With r²SCAN, we obtain for Pd on the Y site in wakefieldite (VYO4) (1/8 substitution) a unit-cell edge length a of 7.073 Å, a lattice constant c of 6.324 Å, a ⟨d⟩ from the doped site to its 8 NNs of 2.362 Å and a relative change in mean atomic volume of -0.924 %. With r²SCAN, we obtain for CaPb2SnTe4 (P2/m) a unit-cell edge length a of 7.929 Å, a lattice parameter b of 4.567 Å, a lattice constant c of 7.934 Å, a crystal density of 6.640 g/cm³, a mean nearest-neighbor separation of 3.218 Å and a β (conventional cell) of 109.4 degrees. With r²SCAN, we obtain for Y4O (Pm-3m) a unit-cell edge length a of 4.966 Å. Calculations on S on the F site (site 1 of 5) in TiZr2NaF11 (C2/m) (1/22 substitution) with r²SCAN yield a unit-cell edge length a of 9.308 Å, a lattice parameter b of 6.642 Å, a lattice constant c of 7.937 Å, a ⟨d⟩ from the doped site to its 2 NNs of 2.491 Å and a relative change in mean atomic volume of -2.117 %. Calculations on Lu on the Ag site in chalcopyrite InAgTe2 (1/8 substitution) with r²SCAN yield a unit-cell edge length a of 6.565 Å, a lattice constant c of 13.05 Å, a ⟨d⟩ from the doped site to its 4 NNs of 2.883 Å and a relative change in mean atomic volume of 3.113 %. Calculations on In substituting for Sb in Hf6IrSb2 (P31m) (1 in 6) with r²SCAN yield a unit-cell edge length a of 7.832 Å, a lattice constant c of 3.572 Å, a ⟨d⟩ from the doped site to its 9 NNs of 3.008 Å and a relative change in mean atomic volume of 0.050 %. With r²SCAN, we obtain for Pd substituting for Al in Mn2CoAl (F-43m) (1 in 8) (remark: doubtful: the run may have ended in a false, metastable or unconverged electronic or spin state) a unit-cell edge length a of 5.889 Å, a ⟨d⟩ from the doped site to its 8 NNs of 2.583 Å and a relative change in mean atomic volume of -0.900 %. Calculations on Fe substituting for Co in Y5Co2Pt (Fmmm) (1 in 8) with GGA-PBEsol yield a unit-cell edge length a of 10.05 Å, a lattice parameter b of 9.964 Å, a lattice constant c of 14.08 Å, a ⟨d_NN⟩ at the dopant site of 2.171 Å and a relative change in mean atomic volume of 0.060 %. With r²SCAN, we obtain for AlYLa2O6 (R-3) a unit-cell edge length a of 5.754 Å and a lattice constant c of 13.64 Å. With r²SCAN, we obtain for Al2Ga3BAs6 (P3m1) a unit-cell edge length a of 3.919 Å and a lattice constant c of 19.25 Å. With r²SCAN, we obtain for ScIn2GaN4 (C2/m) a unit-cell edge length a of 10.57 Å, a lattice parameter b of 3.197 Å and a lattice constant c of 5.544 Å. Calculations on Ga on the Hg site (site 1 of 3) in Zn2Hg3MgTe6 (P3m1) (1/9 substitution) with r²SCAN yield a unit-cell edge length a of 4.526 Å, a lattice constant c of 22.19 Å, a ⟨d⟩ from the doped site to its 4 NNs of 2.701 Å and a relative change in mean atomic volume of -0.125 %.